Computed values

nickel at the coincidence-lattice interface between Rh(111) and the N-terminated (000-1) face of wurtzite-structure AlN, substitution at the most compressed Rh site, coverage one solute per 0.75 nm², 4 and 3 surface cells matched, relative rotation 30°, AlN strained -0.1% and -0.1% by DFT-r2SCAN (remark: not checked against measurements; an idealized interface, with no sites tried inside the AlN) -> segregation energy from a substitutional site in bulk Rh (negative if bound) -0.21 eV
wurtzite AlN in P63mc, Ge on Al's site next to Mg on Al's site, charge +1, spin 1/2, about Cs symmetry, nucleus: N with 4 Al at 1.89 to 1.90 Å, 2.9 Å from the atom with the most spin, mean of 2 alike by DD-PBE0 on HSE06 geometries -> isotropic ¹⁴N hyperfine coupling a 2.38 MHz, axial ¹⁴N hyperfine coupling b (A∥ = a + 2b) 3.33 MHz, quadrupole coupling eQVzz/h of ¹⁴N 0.40 MHz, net spin on the atom (in its Voronoi cell) 0.059 electrons